Calculated properties

We ran r²SCAN on SrGaAsO (space group P63mc) and found that its ε_∞ is 7.01, its ε_ion is 5.31, its n is 2.65, its optical birefringence is 0.670, its R (below E_g) is 0.204 and its electronic polarizability is 13.2 Å³ per formula unit.
We ran r²SCAN on KSi2N3 (space group Cmc21) (at 600 K) and found that its lattice thermal conductivity along the a axis is 19 W/m·K, its κ_ph ∥ b is 19 W/m·K and its κ_L along c is 21 W/m·K.
When alpha-Ga4GeO8 (space group C2/m) is calculated with r²SCAN, the static dielectric constant ε_0 is 10.1.
When BaSrZnP2 (space group Cmc21) is calculated with r2SCAN + SOC (remark: The undoped crystal's own electrons and holes change the coefficient by 10 μV/K or more up to 10¹⁸ per cm³ at 900 K, and the second set's often at heavier doping and lower temperature too. Those values hang on the gap, and on giving electrons and holes the same relaxation time. r2SCAN usually makes a gap too narrow. HSE06 gives these bands a gap of 1.28 eV), the intrinsic Seebeck coefficient at 600 K with DOS scattering is -369 μV K⁻¹ and the intrinsic Seebeck coefficient at 900 K with DOS scattering is -336 μV K⁻¹.
We ran HSE on the S 2p3/2 core level of Ag2GeS3 (space group Cmc21) and found that its E_B measured from E_VBM is 160.97 eV.
We ran r2SCAN+rVV10 and r2SCAN on ZrSnSe4 (space group Imm2) (remark: signs depend on the cell's orientation) and found that its e15 component of the piezoelectric stress tensor is 0.05 C/m2, its e24 component of the piezoelectric stress tensor is 0.03 C/m2, its e31 component of the piezoelectric stress tensor is -0.15 C/m2, its e32 component of the piezoelectric stress tensor is 0.31 C/m2 and its e33 component of the piezoelectric stress tensor is 0.56 C/m2.
We ran r2SCAN+U on FeSiP3O11 (space group R-3c) and found that its mean phonon frequency ⟨ω⟩ for Fe atoms is 249 cm⁻¹, its mean phonon frequency ⟨ω⟩ for Si atoms is 613 cm⁻¹, its mean phonon frequency ⟨ω⟩ for P atoms is 643 cm⁻¹ and its mean phonon frequency ⟨ω⟩ for O atoms is 540 cm⁻¹.
We ran r²SCAN on BaZr(BO3)2 (space group R-3) and found that its rms deviation of boron atoms from their equilibrium positions along one axis at 0 K is 5.4 pm, its rms deviation of boron atoms from their equilibrium positions along one axis at 300 K is 8.8 pm, its rms deviation of oxygen atoms from their equilibrium positions along one axis at 0 K is 6.4 pm, its rms deviation of oxygen atoms from their equilibrium positions along one axis at 300 K is 12.1 pm, its rms deviation of zirconium atoms from their equilibrium positions along one axis at 0 K is 3.5 pm and its rms deviation of zirconium atoms from their equilibrium positions along one axis at 300 K is 7.9 pm.
We ran r²SCAN on YGeF7 (space group P21) and found that its mean force-constant self-term for Y is 256 N/m, its mean force-constant self-term for Ge is 600 N/m and its mean force-constant self-term for F is 153 N/m.
We ran r²SCAN on Ag2BiScS4 (space group P2/m) and found that its static dielectric constant ε_0 is 59.0.
When ZrRu2 (space group P63/mmc) is calculated with r²SCAN, the plasma frequency ω_p is 2.9 eV, the ⟨v_F²⟩^(1/2) is 0.24 ×10⁶ m/s, the DOS at E_F summed over both spin channels is 0.93 per eV per atom, the electron–phonon coupling constant λ is 0.86, the transport electron-phonon coupling constant is 0.88 and the phonon energy ħω where cumulative λ_tr(ω) reaches λ_tr/2 is 16 meV.
When thallium hexafluorosilicate (space group Fm-3m) is calculated with r²SCAN, the energy above hull (E_hull) is 0.0 meV/atom, the cohesive energy (E_coh) is 4.44 eV per atom, the density ρ is 6.08 g/cm³ and the SOC-corrected formation energy is -2.826 eV per atom. In experiments on it, the density is 5.72 g/cm³.